Calculated properties

## tetragonal rhodium germanide (Rh₃Ge₄) [I4₁/a, no. 88]
a sum over the Fermi surface (r2SCAN on LDA's structure, without spin-orbit coupling) results
resistivity times mean free path, along the worst axis: 28.6 10⁻¹⁶ Ω m²
spin polarisation of the current, negative for the minority spin: 0.0 %

## monoclinic rhodium telluride (RhTe₃) [C2/m, no. 12]
r2SCAN+D4 results
resistivity times mean free path, along the worst axis: 297.4 10⁻¹⁶ Ω m²
ratio of the highest to the middle plasma frequency: 3.5

## orthorhombic intermetallic RhGa₃ [Cmcm, no. 63]
r2SCAN+D4 results
resistivity times mean free path, along the worst axis: 18.0 10⁻¹⁶ Ω m²
ratio of the highest to the middle plasma frequency: 1.1

## Nb2Te [P4/mmm]
r2SCAN+D4 results
resistivity times mean free path, along the worst axis: 189.9 10⁻¹⁶ Ω m²
mean plasma frequency within the layers: 4.29 eV